First-principles data

When 1T-TiS2 (uniaxial [0001] strain of -2%) is calculated with sX-LDA, the calculated minimum direct band gap is 1.014 eV.